CH3 adsorbed on Rh(211) precovered with 1.7 hfac per nm², 1.78 nm² cell, hfac: hexafluoroacetylacetonate
functional: RPBE//rev-vdW-DF2
remark: the same calculation in rev-vdW-DF2 missed its lab check on clean surfaces; the layer has a lower arrangement that the search missed; the search may have missed a lower arrangement of the layer; the clean surface's cell may differ in width
change in adsorption energy from the clean surface (positive if weaker): -0.04 eV

PtCl2(CO)2 adsorbed on Si-terminated PtSi(011) (axes b < a < c) precovered with 3.8 CH3 per nm², slab cell with a surface area of 1.58 nm²
functional: r2SCAN+rVV10//rev-vdW-DF2
remark: the same calculation in rev-vdW-DF2 missed its lab check on clean surfaces; the layer rearranges into a higher form than its reference, and a lower one may exist; an adsorbed state may be short-lived; it may split as it lands; a pose with a barely broken bond is lower
change in adsorption energy from the clean surface (positive if weaker): 1.26 eV

Cu(dmap)2 adsorbed on Al-terminated θ-CuAl2(001) precovered with 15.9 Al per nm², 1.83 nm² cell, dmap: 1-dimethylamino-2-propoxide
functional: RPBE//rev-vdW-DF2
remark: the same calculation in rev-vdW-DF2 missed its lab check on clean surfaces; an adsorbed state may be short-lived; a bond is so stretched that an adsorbate may be little more than its pieces; the clean surface was searched harder than the layer; it binds differently on the clean surface
change in adsorption energy from the clean surface (positive if weaker): 0.02 eV

HI on Cp-precovered Mo(110) (2.3 Cp/nm²), slab cell with a surface area of 1.75 nm²
functional: rev-vdW-DF2
remark: this method missed its lab check on clean surfaces; an adsorbed state may be short-lived; the clean surface's cell may differ in width
change in adsorption energy from the clean surface (positive if weaker): 0.01 eV

Ru(CO)5* on H-precovered Ru(0001), 10.1 H nm⁻², slab cell with a surface area of 1.59 nm²
functional: optB88-vdW//rev-vdW-DF2
remark: the same calculation in rev-vdW-DF2 missed its lab check on clean surfaces; a ligand is bound by another atom than usual; an adsorbed state may be short-lived; it may split as it lands; the search may have missed a lower arrangement of the layer
change in adsorption energy from the clean surface (positive if weaker): 0.58 eV

Co(acac)2 adsorbed on Si-terminated CoSi2(111) precovered with 5.4 Cl per nm², 1.49 nm² cell, acac: acetylacetonate
functional: rev-vdW-DF2
remark: this method missed its lab check on clean surfaces; it binds differently on the clean surface
change in adsorption energy from the clean surface (positive if weaker): -0.51 eV

IrF6 adsorbed on Si-terminated IrSi(011) (axes b < a < c) precovered with 7.6 CH3 per nm², 1.57 nm² cell
functional: r2SCAN+rVV10//rev-vdW-DF2
remark: the same calculation in rev-vdW-DF2 missed its lab check on clean surfaces; the layer rearranges into a higher form than its reference, and a lower one may exist; it may split as it lands
change in adsorption energy from the clean surface (positive if weaker): 1.47 eV

SiH3N(CH3)2 adsorbed on Si-terminated tetragonal MoSi2(112) precovered with 3.6 (Cp) per nm², 1.65 nm² cell
functional: optB88-vdW//rev-vdW-DF2
remark: the same calculation in rev-vdW-DF2 missed its lab check on clean surfaces; the search may have missed a lower arrangement of the layer; the clean surface's cell may differ in width; it binds differently on the clean surface
change in adsorption energy from the clean surface (positive if weaker): 0.76 eV

Co(CO)3(NO)* on Al/Co-terminated CoAl(110) precovered with 4.4 CH3/nm², slab cell with a surface area of 0.91 nm²
functional: RPBE//rev-vdW-DF2
remark: the same calculation in rev-vdW-DF2 missed its lab check on clean surfaces; the layer rearranges into a higher form than its reference, and a lower one may exist; an adsorbed state may be short-lived
change in adsorption energy from the clean surface (positive if weaker): 0.67 eV

adsorbed Ni(CH2CHCH2)2 on the Ni-terminated δ-phase Ni2Si(100) slab (lattice parameters b < a < c) with a preadsorbed Si coverage of 13.4 nm⁻², slab cell with a surface area of 1.05 nm²
functional: rev-vdW-DF2
remark: this method missed its lab check on clean surfaces; the surface itself rearranges; the clean surface was searched harder than the layer; it binds differently on the clean surface
change in adsorption energy from the clean surface (positive if weaker): 0.12 eV

SiH2Cl adsorbed on a Co/Si-terminated CoSi(100) slab already carrying 1.3 iPr-amd per nm², 1.56 nm² cell, iPr-amd: N,N'-diisopropylacetamidinate
functional: optB88-vdW//rev-vdW-DF2
remark: the same calculation in rev-vdW-DF2 missed its lab check on clean surfaces; the clean surface's cell may differ in width
change in adsorption energy from the clean surface (positive if weaker): -0.23 eV

TiCl4 adsorbed on the Al-terminated Al3Ti(110) surface precovered with 17.1 Al atoms/nm², slab cell with a surface area of 1.4 nm²
functional: r2SCAN+rVV10//rev-vdW-DF2
remark: the same calculation in rev-vdW-DF2 missed its lab check on clean surfaces; includes a transfer of charge that depends on the cell, and is probably overstated; it binds differently on the clean surface
change in adsorption energy from the clean surface (positive if weaker): 1.97 eV

adsorbed SiH3 on tetragonal WSi2(112) (Si termination, 16.9 F/nm² preadsorbed), slab cell with a surface area of 1.24 nm²
functional: optB88-vdW//rev-vdW-DF2
remark: the same calculation in rev-vdW-DF2 missed its lab check on clean surfaces; the surface itself rearranges; the layer rearranges into a higher form than its reference, and a lower one may exist; an adsorbed state may be short-lived; the layer has a lower arrangement that the search missed; may include a further rebuilding of the surface
change in adsorption energy from the clean surface (positive if weaker): 1.08 eV

SiCl4 adsorbed on Si-terminated C54-TiSi2(111) precovered with 3.3 (Cp) per nm², 1.82 nm² cell
functional: optB88-vdW//rev-vdW-DF2
remark: the same calculation in rev-vdW-DF2 missed its lab check on clean surfaces; the clean surface's cell may differ in width
change in adsorption energy from the clean surface (positive if weaker): -0.05 eV

SiH3SiH2/Si-terminated NbSi2(10-12) with an Br precoverage of 6.5 nm⁻², slab cell with a surface area of 1.53 nm²
functional: r2SCAN+rVV10//rev-vdW-DF2
remark: the same calculation in rev-vdW-DF2 missed its lab check on clean surfaces; the surface itself rearranges; the layer rearranges into a higher form than its reference, and a lower one may exist; an adsorbed state may be short-lived; the clean surface was searched harder than the layer
change in adsorption energy from the clean surface (positive if weaker): 1.13 eV

MoO2Cl/Si-terminated Mo3Si(110) with an O precoverage of 11.8 nm⁻², slab cell with a surface area of 1.35 nm²
functional: optB88-vdW//rev-vdW-DF2
remark: the same calculation in rev-vdW-DF2 missed its lab check on clean surfaces; the surface itself rearranges; the layer rearranges into a higher form than its reference, and a lower one may exist; the layer has a lower arrangement that the search missed; the clean surface was searched harder than the layer
change in adsorption energy from the clean surface (positive if weaker): 0.45 eV

Al(CH3)3 adsorbate on Al/Ni-terminated NiAl(110) with a preadsorbed iPr-dad density of 1.2 nm⁻², 1.64 nm² cell, iPr-dad: 1,4-diisopropyl-1,4-diazabutadiene
functional: r2SCAN+rVV10//rev-vdW-DF2
remark: the same calculation in rev-vdW-DF2 missed its lab check on clean surfaces; the clean surface's cell may differ in width
change in adsorption energy from the clean surface (positive if weaker): -0.07 eV

SiH4/Si-terminated TaSi2(10-12) with an I precoverage of 6.5 nm⁻², slab cell with a surface area of 1.53 nm²
functional: optB88-vdW//rev-vdW-DF2
remark: the same calculation in rev-vdW-DF2 missed its lab check on clean surfaces; the surface itself rearranges; an adsorbed state may be short-lived; the search may have missed a lower arrangement of the layer; the clean surface was searched harder than the layer; it binds differently on the clean surface
change in adsorption energy from the clean surface (positive if weaker): 0.42 eV

BH2 adsorbed on the (111) face of iridium with an existing adlayer of 3.1 acac/nm², 1.61 nm² cell, acac: acetylacetonate
functional: RPBE//rev-vdW-DF2
remark: the same calculation in rev-vdW-DF2 missed its lab check on clean surfaces; the layer rearranges into a lower form than its reference; an adsorbed state may be short-lived; the layer has a lower arrangement that the search missed; the search may have missed a lower arrangement of the layer; the clean surface's cell may differ in width
change in adsorption energy from the clean surface (positive if weaker): 0.61 eV

Al(CH3)2Cl adsorbed on Al-terminated γ-TiAl(110) precovered with 8.8 CH3 per nm², slab cell with a surface area of 1.37 nm²
functional: optB88-vdW//rev-vdW-DF2
remark: the same calculation in rev-vdW-DF2 missed its lab check on clean surfaces; the surface itself rearranges; the layer rearranges into a lower form than its reference; an adsorbed state may be short-lived; the layer has a lower arrangement that the search missed; the search may have missed a lower arrangement of the layer; may include a further rebuilding of the surface; the layer is metastable; it binds differently on the clean surface
change in adsorption energy from the clean surface (positive if weaker): 0.94 eV

RhCl(CO)2 adsorbed on Si-terminated MnP-type RhSi(011) (axes b < a < c) precovered with 3.8 N(CH3)2 per nm², 1.58 nm² cell
functional: RPBE//rev-vdW-DF2
remark: the same calculation in rev-vdW-DF2 missed its lab check on clean surfaces; it may split as it lands
change in adsorption energy from the clean surface (positive if weaker): 1.14 eV

Ru(chd)(CO)3 adsorbed on Ru/Si-terminated CsCl-type RuSi(110) precovered with 12.9 Si per nm², 1.7 nm² cell, chd: 1,3-cyclohexadiene
functional: rev-vdW-DF2
remark: this method missed its lab check on clean surfaces; the clean surface was searched harder than the layer; it binds differently on the clean surface
change in adsorption energy from the clean surface (positive if weaker): 1.12 eV